DFT results

We ran PBEsol on the band of the O-H stretch of OH bonded to Si (the lower in wavenumber of 2 such; one mode per cell) at the reacting site after the step O-SiMe3* + Si2Cl6 → O-Si(SiCl3)Cl2* + SiMe3Cl (earlier: SiMe3(NMe2) binds at O-H and loses NMe2 as HNMe2; SiCl3 = trichlorosilyl) on hydroxylated α-cristobalite SiO₂(101) (single silanols, 4.9 OH/nm²) (1.6 nm² cell) (remark: not checked against measurements; the product may have lower forms; rough, from few k-points) and found that its IR band intensity per simulation cell (sum over both field directions parallel to the surface) is 200 km/mol.
We ran rev-vdW-DF2 on the band of the Si-N stretch of NH2 bonded to Si (2 modes per cell) at the reacting site after the step N-H* + Hf(NMe2)4 → N-Hf(NMe2)3* + HNMe2 on amorphous Si₃N₄ with 4.3 NH₂/nm² and 4.3 NH/nm² (1.2 nm² cell) (remark: not checked against measurements; one small patch, and a learned potential made the glass; the product may have lower forms) and found that its per-cell infrared absorption intensity for light polarized normal to the surface is 26 km/mol.
When the band of the torsion of CH3 bonded to three Ru (one mode per cell) at the reacting site after the step AlMe3 → AlMe2* + Me* on Ru(0001) with hcp-site O at one-quarter-monolayer coverage in a (2×2) arrangement (1.0 nm² cell) is calculated with rev-vdW-DF2 (remark: not checked against measurements; the product may have lower forms), the per-cell infrared absorption intensity for light polarized normal to the surface is 0.0 km/mol.
We ran r2SCAN+rVV10 on the band of the bend of GeH bonded to three Si (2 modes per cell) at the reacting site after the step SiH2Cl2(g) → SiHCl2* + H* (at neighbouring atoms of two dimers in one row (bare Ge and bare Ge)) on Si(001)-2×1 surface without adsorbates (2.4 nm² cell) (remark: not checked against measurements; the product may have lower forms) and found that its per-cell infrared absorption intensity for light polarized normal to the surface is 0.0 km/mol.
We ran PBEsol on the band of the wag of NH2 bonded to Mo and N (one mode per cell) at the reacting site after the step N2H4 → NHNH2* + H* (N2H4 dissociates at a bond to H) on bare Mo(110) (1.1 nm² cell) (remark: not checked against measurements; the product may have lower forms) and found that its per-cell infrared absorption intensity for light polarized normal to the surface is 21 km/mol.
We ran PBEsol on the band of the torsion of CH3 bonded to N (mixed with the skeletal bend at Ga bonded to four N; motion of the slab's own bonds; one mode per cell) at the reacting site after the step SiMe3(NMe2) → SiMe3* + NMe2* on GaN(101̄0), clean surface (1.0 nm² cell) (remark: not checked against measurements; the product may have lower forms; less sure, as it couples to atoms that were held) and found that its per-cell infrared absorption intensity for light polarized normal to the surface is 1.0 km/mol.